DFT results

| crystal | symmetry | case | theory | remark | true interstitial energy above the ground-state configuration on a host lattice site [eV] |
|---|---|---|---|---|---|
| vanadium mononitride | P$\bar{6}$m2, hexagonal | Ru hopping between interstitial positions | r²SCAN | not checked against measurements | 0.40 |
| dimolybdenum nitride | I4$_1$/amd, tetragonal | W hopping between interstitial positions | optB86b-vdW on r2SCAN geometries | not checked against measurements; the host's order may not be its lowest; the perfect host can distort, which makes this less sure; a lower, rearranged form of the interstitial may be missing | 0.29 |
| Mo2C | Pbcn | W migration by the interstitial mechanism, axes a < c < b | optB86b-vdW on r2SCAN geometries | not checked against measurements | 0.29 |
| cobalt disilicide | Fm$\bar{3}$m, cubic | Ag hopping between interstitial positions | RPBE on r2SCAN geometries | not checked against measurements | 0.56 |
| zirconium diboride | P6/mmm, hexagonal | W hopping between interstitial positions | PBEsol on r2SCAN geometries | not checked against measurements | 0.24 |
| V2N | P-31m | W migration by the interstitial mechanism | PBEsol on r2SCAN geometries | not checked against measurements | 0.68 |